First-principles data

SrIn2Bi, film with its surfaces parallel to the (100) planes, slab thickness of about 10 Å, indexed in the ordered cell, In atoms nearest the surface replaced with Al by DFT-HSE06 => electron work function 4.08 eV